Computed values

## Y6ZnAg in I4/mmm
DFT (LDA) results
remark: doubtful: it includes the strain energy of another functional's geometry
formation energy referenced to the P4/mmm phases of Y3Zn and Y3Ag: 1.646 meV atom⁻¹